DFT results

hexagonal Be5Zr intermetallic (P6/mmm), neutral V_Zr defect, 54-atom supercell; PBE; density of states within about 0.4 eV of the Fermi energy: 0.296 states/eV per atom
hexagonal ZrSiC2 (10-10) (P63mc), 8.6 Å thin film; PBE; calculated lowest direct bandgap: 0.621 eV
hexagonal titanium vanadium silicide Ti3V2Si3 (P63/mcm); LDA; unit-cell edge length a: 7.223 angstrom; lattice parameter c: 4.852 angstrom
wurtzite ZnSe (10-10) (P63mc), 14.0 Å thin film; LDA; calculated lowest direct bandgap: 1.449 eV; vs measured: bulk ZnSe (wurtzite, P63mc): band gap 2.83 eV